According to transition-state theory on r²SCAN+rVV10, a single Cu atom adsorbed on a pseudomorphic Pd bilayer on Ru(0001) (remark: not checked against measurements; the added element's arrangement is assumed; only a scale, as the barrier is under 3 kT) has a rate per path of hopping in the easiest direction (250 °C) of 1.9e+11 s⁻¹ and a rate per path of hopping in the easiest direction (400 °C) of 3.3e+11 s⁻¹.